formula; space group; method; result
BiCdGaSe; P6_3mc; HSE06 with spin-orbit coupling; "HSE06+SOC band gap 0.00 eV; signed inversion gap at the HSE06 level (positive if normal, negative if inverted) -0.72 eV"
BiGaInSb; R3m; HSE06 with spin-orbit coupling; HSE06+SOC band gap 0.00 eV
Ga2SSb2; R-3m; HSE06 with spin-orbit coupling; "HSE06+SOC band gap 0.00 eV; signed inversion gap at the HSE06 level (positive if normal, negative if inverted) -0.65 eV"